- cesium molybdenyl iodate (Pna2_1): r2SCAN VB1–VB2 splitting 0.00 eV